DFT results

When Cd3Mg3Se2Te4 [P3m1] (-1% equibiaxial strain in (0001)) is calculated with r2SCAN, the energy difference ΔE with respect to the unstrained lattice is 1.463 meV atom⁻¹ and the average in-plane stress (tensile positive) is -0.742 GPa.

When F2O6P2Te [P-3] (-1% equibiaxial strain in (0001)) is calculated with r2SCAN+D3(BJ), the energy difference ΔE with respect to the unstrained lattice is 0.448 meV atom⁻¹ and the average in-plane stress (tensile positive) is -0.513 GPa.

When MgTl2SiTe4 [I-42m] (-3% uniaxial strain along [100]) is calculated with AM05, the energy difference ΔE with respect to the unstrained lattice is 2.263 meV atom⁻¹ and the uniaxial normal stress (compression negative) is -0.788 GPa.

We ran SevenNet-l3i5 (machine-learned potential) on L12 Pd3Ti [Pm-3m] (-2% equibiaxial strain in (001)) and found that its energy difference ΔE with respect to the unstrained lattice is 8.389 meV atom⁻¹ and its average in-plane stress (tensile positive) is -4.628 GPa.

We ran PET-OMat-S (machine-learned potential) on AuLaSn [P63mc] (+2% biaxial strain in (0001), no Poisson relaxation) and found that its energy difference ΔE with respect to the unstrained lattice is 11.77 meV atom⁻¹ and its average in-plane stress (tensile positive) is 3.367 GPa.

We ran PBEsol on beta-Ge3N4 [P63/m] (-2% equibiaxial strain in (10-10)) and found that its energy difference ΔE with respect to the unstrained lattice is 10.85 meV atom⁻¹ and its average in-plane stress (tensile positive) is -7.142 GPa.

When Cd3Hg2S4Te [Imm2] (-1.5% equibiaxial strain in (100)) is calculated with Stillinger-Weber (force field), the energy difference ΔE with respect to the unstrained lattice is 4.100 meV atom⁻¹ and the average in-plane stress (tensile positive) is -1.677 GPa.

We ran MACE-MPA-0 (machine-learned potential) on α-SnS [Pnma] (-1.5% biaxial strain in the (001) plane) and found that its energy difference ΔE with respect to the unstrained lattice is 1.057 meV atom⁻¹ and its average in-plane stress (tensile positive) is -0.453 GPa.

When Cl6Cs2LiTl [Fm-3m] (+0.5% equibiaxial strain in (001)) is calculated with r2SCAN, the energy difference ΔE with respect to the unstrained lattice is 0.155 meV atom⁻¹ and the average in-plane stress (tensile positive) is 0.171 GPa.

When Heusler AlCu2Ti (-3% uniaxial deformation along [110]) is calculated with EAM (force field), the energy difference ΔE with respect to the unstrained lattice is -5.673 meV atom⁻¹ and the uniaxial normal stress (compression negative) is 2.030 GPa.

When stannite Ag2S4SnZn (+1.5% equibiaxial strain in (001)) is calculated with r2SCAN, the energy difference ΔE with respect to the unstrained lattice is 1.851 meV atom⁻¹ and the average in-plane stress (tensile positive) is 0.854 GPa.

When BaCa3Ge8 [R32] (-4.5% uniaxial strain along [0001], other dimensions held) is calculated with HISS, the energy difference ΔE with respect to the unstrained lattice is 17.80 meV atom⁻¹ and the uniaxial normal stress (compression negative) is -5.429 GPa.